Crystal	Symmetry	Theory	Remark	B/G	Longitudinal sound velocity [km s⁻¹]	Transverse speed of sound [km s⁻¹]	Average sound velocity [km s⁻¹]	T_Debye [K]	Glass limit of κ_lat [W/m-K]
cubic CuRuYLa	F-43m, no. 216	DFT (r2SCAN)	metallic, and in good metals electrons carry most of the heat	3.44	3.97	1.82	2.05	219	0.55
monoclinic Al3CuLa3	C2/m, no. 12	DFT (r2SCAN)	metallic, and in good metals electrons carry most of the heat	1.89	3.84	2.14	2.38	243	0.53
β-LiVO5P	-	r²SCAN+U	-	1.73	7.62	4.36	4.84	659	1.9
monoclinic Sn2In2Te5	C2/m, no. 12	r²SCAN+rVV10	-	2.28	2.62	1.38	1.54	139	0.27
cubic Sn12InPt4	Im-3, no. 204	DFT (r2SCAN)	metallic, and in good metals electrons carry most of the heat	4.92	3.39	1.35	1.53	156	0.39
tetragonal Al3Ga4AgLa2	P-4m2, no. 115	DFT (r2SCAN)	metallic, and in good metals electrons carry most of the heat	1.85	4.72	2.64	2.94	320	0.74
tetragonal ZnSb2	P43212, no. 96	r²SCAN+rVV10	-	1.92	3.78	2.09	2.33	222	0.45
Mg5TeSe4	P3m1	r²SCAN+rVV10	-	3.02	4.47	2.14	2.41	238	0.54
Zr3RhAu2Al3	P-62m	DFT (r2SCAN)	metallic, and in good metals electrons carry most of the heat	2.09	5.31	2.87	3.20	363	0.89
Ir8Zn	I4/mmm	DFT (r2SCAN)	metallic, and in good metals electrons carry most of the heat	1.91	5.18	2.88	3.21	394	1.0
trigonal Na4MgS6C6N6	P-31c, no. 163	DFT (r2SCAN)	-	1.52	3.81	2.26	2.50	277	0.64
orthorhombic SnInAgSc	Pmmm, no. 47	DFT (r2SCAN)	metallic, and in good metals electrons carry most of the heat	2.08	4.09	2.22	2.47	266	0.62